SiO₂(101) (α-cristobalite, 4.9 single silanols/nm²), band of the Si-O stretch of OH bonded to Hf and Si (one mode per cell) at the reacting site before the step Hf-O-H* + SiMe3(NMe2) → Hf-O-SiMe3* + HNMe2 (earlier: HfCl4 binds at O-H and loses Cl as HCl, then H2O replaces the grafted group's Cl with OH, releasing HCl (three times)), 1.6 nm² surface cell; r²SCAN+rVV10 (remark: not checked against measurements); out-of-plane IR intensity per cell 31 km/mol